According to r2SCAN meta-GGA, WC-type TaAs has an interband ε2 (3 eV) of 14 and an interband ε2 (5 eV) of 17. At the r2SCAN meta-GGA level, Ga<sub>5</sub>Y<sub>2</sub> (space group C2/m) shows an interband ε2 (0.5 eV) of 31, an interband ε2 (0.75 eV) of 19, an interband ε2 (1 eV) of 20, an interband ε2 (1.25 eV) of 26, an interband ε2 (1.5 eV) of 26 and an interband ε2 (2 eV) of 22. At the r2SCAN meta-GGA level, RuMoMg<sub>2</sub> (space group P4mm) shows an interband ε2 (0.5 eV) of 14, an interband ε2 (0.75 eV) of 25, an interband ε2 (1 eV) of 28, an interband ε2 (1.25 eV) of 27, an interband ε2 (1.5 eV) of 36 and an interband ε2 (2 eV) of 25. At the r2SCAN meta-GGA level, Ag6Zn5Al (space group Cmmm) shows an interband ε2 (0.5 eV) of 31, an interband ε2 (0.75 eV) of 7.8, an interband ε2 (1 eV) of 3.2, an interband ε2 (1.25 eV) of 1.7, an interband ε2 (1.5 eV) of 1.7 and an interband ε2 (2 eV) of 11. According to r2SCAN meta-GGA, SnAuCu<sub>6</sub> (space group P-6m2) has an interband ε2 (3 eV) of 9.1 and an interband ε2 (5 eV) of 5.8. At the r2SCAN+rVV10 level, Ba3SiO (space group Pm-3m) shows an interband ε2 (0.5 eV) of 15, an interband ε2 (0.75 eV) of 13, an interband ε2 (1 eV) of 11, an interband ε2 (1.25 eV) of 10, an interband ε2 (1.5 eV) of 11 and an interband ε2 (2 eV) of 13. At the r2SCAN meta-GGA level, Ni<sub>2</sub>Y<sub>3</sub>Si<sub>4</sub> (space group C2/m) shows an interband ε2 (0.5 eV) of 51, an interband ε2 (0.75 eV) of 31, an interband ε2 (1 eV) of 21, an interband ε2 (1.25 eV) of 22, an interband ε2 (1.5 eV) of 18 and an interband ε2 (2 eV) of 16. At the r2SCAN meta-GGA level, AuPt<sub>3</sub>Ca<sub>4</sub> (space group P4/mmm) shows an interband ε2 (0.5 eV) of 19, an interband ε2 (0.75 eV) of 20, an interband ε2 (1 eV) of 35, an interband ε2 (1.25 eV) of 39, an interband ε2 (1.5 eV) of 32 and an interband ε2 (2 eV) of 15. According to r2SCAN meta-GGA, PtNi<sub>2</sub>Co (space group Pmm2) has an interband ε2 (3 eV) of 13 and an interband ε2 (5 eV) of 5.4. According to r2SCAN meta-GGA, Ni<sub>3</sub>Mn<sub>2</sub>P (space group R-3m) has an interband ε2 (3 eV) of 15 and an interband ε2 (5 eV) of 6.6. At the r2SCAN meta-GGA level, Sn<sub>4</sub>In<sub>3</sub>MgBa<sub>2</sub> (space group P-4m2) shows an interband ε2 (0.5 eV) of 29, an interband ε2 (0.75 eV) of 24, an interband ε2 (1 eV) of 19, an interband ε2 (1.25 eV) of 16, an interband ε2 (1.5 eV) of 19 and an interband ε2 (2 eV) of 26. According to r2SCAN meta-GGA, NiRu4Ir (space group Amm2) has an interband ε2 (3 eV) of 30 and an interband ε2 (5 eV) of 7.9. At the r2SCAN meta-GGA level, epsilon-InNi (space group P6/mmm) shows an interband ε2 (3 eV) of 10 and an interband ε2 (5 eV) of 8.1. According to r2SCAN meta-GGA, AlCuPdSc (space group F-43m) has an interband ε2 (3 eV) of 7.1 and an interband ε2 (5 eV) of 8.1. According to r2SCAN meta-GGA, La6InSb (space group P4/mmm) has an interband ε2 (3 eV) of 9.9 and an interband ε2 (5 eV) of 6.5. At the r2SCAN meta-GGA level, TiVIr2 (space group P4/mmm) shows an interband ε2 (3 eV) of 28 and an interband ε2 (5 eV) of 13. According to r2SCAN meta-GGA, Ni<sub>13</sub>Er<sub>4</sub>C<sub>4</sub> (space group Cmmm) has an interband ε2 (0.5 eV) of 73, an interband ε2 (0.75 eV) of 49, an interband ε2 (1 eV) of 34, an interband ε2 (1.25 eV) of 27, an interband ε2 (1.5 eV) of 23 and an interband ε2 (2 eV) of 19. According to r2SCAN meta-GGA, Pt<sub>3</sub>Ni (space group I4/mmm) has an interband ε2 (3 eV) of 12 and an interband ε2 (5 eV) of 4.8. According to r2SCAN meta-GGA, Al<sub>3</sub>Pt<sub>4</sub>Sr<sub>2</sub>Si (space group P-4m2) has an interband ε2 (0.5 eV) of 90, an interband ε2 (0.75 eV) of 44, an interband ε2 (1 eV) of 32, an interband ε2 (1.25 eV) of 27, an interband ε2 (1.5 eV) of 17 and an interband ε2 (2 eV) of 14. At the r2SCAN meta-GGA level, ScMgCd2 (space group Fm-3m) shows an interband ε2 (0.5 eV) of 13, an interband ε2 (0.75 eV) of 20, an interband ε2 (1 eV) of 37, an interband ε2 (1.25 eV) of 28, an interband ε2 (1.5 eV) of 16 and an interband ε2 (2 eV) of 12. According to r2SCAN meta-GGA, MnErGe (space group Pnma) has an interband ε2 (3 eV) of 11 and an interband ε2 (5 eV) of 8.8. According to r2SCAN meta-GGA, NbTi<sub>3</sub>B<sub>4</sub> (space group Pm) has an interband ε2 (0.5 eV) of 30, an interband ε2 (0.75 eV) of 17, an interband ε2 (1 eV) of 14, an interband ε2 (1.25 eV) of 15, an interband ε2 (1.5 eV) of 18 and an interband ε2 (2 eV) of 20. According to r2SCAN meta-GGA, Sr2LaCu9 (space group R-3m) has an interband ε2 (3 eV) of 8.5 and an interband ε2 (5 eV) of 5.7. According to r2SCAN meta-GGA, Ga<sub>3</sub>NiCaGe (space group I4mm) has an interband ε2 (3 eV) of 17 and an interband ε2 (5 eV) of 6.9.